Calculated properties

Hf(10-11) (P63/mmc)/YPO4(110) (I41/amd) interface; r2SCAN+rVV10; shortest distance across 2.13 Å; interface dipole 0.634 eV
YSi2(11-20) (P6/mmm)/CuGaO2(01-12) (R-3m) interface; r2SCAN+rVV10; shortest distance across 1.89 Å; interface dipole -0.125 eV
KLaS2(10-14) (R-3m)/Si(100) (Fd-3m) interface; r2SCAN+rVV10; shortest distance across 2.21 Å; interface dipole -1.44 eV
VRh3(100) (Pm-3m)/YOF(0001) (R-3m) interface; r2SCAN+rVV10; shortest distance across 1.95 Å; interface dipole 1.61 eV
Cmcm Zr3AlN(001) on P-4m2 Si3Ge(210) [diamond structure (310)]; r2SCAN+rVV10; shortest distance across 1.82 Å; interface dipole -1.35 eV
Fm-3m Ir(100) on Fm-3m Ba2MgWO6(100); r2SCAN+rVV10; shortest distance across 2.08 Å; interface dipole 1.43 eV
Pd4Se(100) (P-421c)/Si(110) (Fd-3m) interface, coincidence cell 2; r2SCAN+rVV10; shortest distance across 2.31 Å; interface dipole -0.134 eV
Ag(110) (Fm-3m)/CaZn2As2(0001) (P-3m1) interface; r2SCAN+rVV10; shortest distance across 2.51 Å; interface dipole 0.119 eV
Re(0001) (P63/mmc)/CaAgAs(10-10) (P-62m) interface; r2SCAN+rVV10; shortest distance across 2.53 Å; interface dipole 1.28 eV
Pt(100) (Fm-3m)/SrCaSn(100) (Pnma) interface, coincidence cell 3; r2SCAN+rVV10; shortest distance across 2.63 Å; interface dipole 4.03 eV
LaSn3(110) (Pm-3m)/BaSrTi2O6(100) (I4mm) [perovskite (110)] interface; r2SCAN+rVV10; shortest distance across 2.22 Å; interface dipole -0.514 eV
Fm-3m Ni(111) on C2/c SnNb2O6(001); r2SCAN+rVV10; shortest distance across 1.95 Å; interface dipole -0.0280 eV
Pm-3m ScRh3(100) on Fm-3m RbF(100); r2SCAN+rVV10; shortest distance across 2.21 Å; interface dipole 4.11 eV
Ag3Sn(100) (Pmmn)/K2S(111) (Fm-3m) interface; r2SCAN+rVV10; shortest distance across 2.66 Å; interface dipole 2.27 eV
Sn(110) (I41/amd)/CaMg2As2(10-11) (P-3m1) interface; r2SCAN+rVV10; shortest distance across 2.78 Å; interface dipole 1.17 eV
BaF2(110) (Fm-3m)/SiO2(100) (I-42d) interface, coincidence cell 2; r2SCAN+rVV10; shortest distance across 1.58 Å
Im-3m Nb(111) on Pn-3m SiC2N4(111), fit 2; r2SCAN+rVV10; shortest distance across 2.16 Å
Sr2Nb5O9(001) (P4/mmm)/InGaAs2(001) (P-4m2) [zincblende (100)] interface; r2SCAN+rVV10; shortest distance across 1.96 Å; interface dipole -2.50 eV
Fm-3m Al(110) on Pmn21 AgCu2PS4(110), fit 4; r2SCAN+rVV10; shortest distance across 2.23 Å; interface dipole -0.339 eV
ZrW2(111) (Fd-3m)/InPS4(100) (I-4) interface; r2SCAN+rVV10; shortest distance across 2.27 Å
ScAl3(110) (Pm-3m)/Rb2O(110) (Fm-3m) interface, coincidence cell 3; r2SCAN+rVV10; shortest distance across 1.83 Å; interface dipole 2.71 eV
Fm-3m VH2(111) on P63/mmc MoSe2(0001); r2SCAN+rVV10; shortest distance across 3.00 Å; interface dipole -0.131 eV
V3Sn(111) (Pm-3n)/RbNdO2(0001) (R-3m) interface; r2SCAN+rVV10; shortest distance across 3.55 Å; interface dipole 2.55 eV
Fm-3m Cu(111) on Fdd2 Au2O3(110); r2SCAN+rVV10; shortest distance across 1.89 Å; interface dipole -1.14 eV